Computed values

With DFT-HSE06, we obtain for Y substituting for Zr in ZrVB4 (space group P6/mmm) (1 in 4) a N(E) within ~0.4 eV of EF of 0.216 states/eV per atom. Calculations on triclinic Pd3Co3Fe2 (space group P-1) with DFT-PBEsol yield a N(E) within ~0.4 eV of EF of 1.049 states/eV per atom, a spin polarisation near the Fermi level of -65.65 % and a largest local spin magnetic moment μ_spin of 2.777 μB. With DFT-HSE06, we obtain for tin on the copper site in infinite-layer CuSrO2 (space group P4/mmm) (1 in 8) a N(E) within ~0.4 eV of EF of 0.068 states/eV per atom. With DFT-r2SCAN, we obtain for orthorhombic TaAs (space group Pnma) a N(E) within ~0.4 eV of EF of 0.358 states/eV per atom. Calculations on the neutral nickel vacancy (site 1 of 2) in orthorhombic Ni3CoSi8 (space group Fmmm) (24-atom cell) with DFT-PBEsol yield a N(E) within ~0.4 eV of EF of 0.272 states/eV per atom. With DFT-r2SCAN, we obtain for the neutral niobium vacancy in trigonal NbTi4ZrN6 (space group P3m1) (48-atom cell) a N(E) within ~0.4 eV of EF of 0.382 states/eV per atom. With r2SCAN+rVV10, we obtain for Cr substituting for Nb in NbS (space group P3m1) (1 in 18) a N(E) within ~0.4 eV of EF of 0.548 states/eV per atom, a spin polarisation near the Fermi level of -1.42 %, a cell spin magnetic moment of 3.475 μB and a largest local spin magnetic moment μ_spin of 3.404 μB. Calculations on monoclinic Lu4Y4C3N (space group C2/m) with BEEF-vdW yield a N(E) within ~0.4 eV of EF of 0.707 states/eV per atom. Calculations on monoclinic SnZn6Ag6 (space group C2/m) with r2SCAN+SOC yield a N(E) within ~0.4 eV of EF of 0.254 states/eV per atom. Calculations on a neutral Hf-on-Ir antisite (site 2 of 4) in Sc2HfIr9 (space group P4/mmm) (24-atom cell) with GAM yield a N(E) within ~0.4 eV of EF of 0.820 states/eV per atom. With DFT-HSE06, we obtain for neutral tin on the silicon site (3-fold site) in hexagonal GeSi2C2Sn (space group P63mc) (36-atom cell) a N(E) within ~0.4 eV of EF of 0.091 states/eV per atom. With r2SCAN+SOC, we obtain for a neutral Pd-on-Al antisite in Pt2Pd5Al (space group Pbam) (32-atom cell) a N(E) within ~0.4 eV of EF of 1.062 states/eV per atom.